Simulation summary

- isolated neutral Ca–Ru atom pair, lowest electronic state found, relative to the separate atoms: scalar-relativistic ωB97M-V (remark: not checked against measurements) E_int at R = 0.25 Å 9226.6 eV, E_int at R = 0.3 Å 6144.7 eV, E_int at R = 0.35 Å 4182.1 eV, E_int at R = 0.4 Å 2904.1 eV, E_int at R = 0.45 Å 2086.8 eV, E_int at R = 0.5 Å 1538.3 eV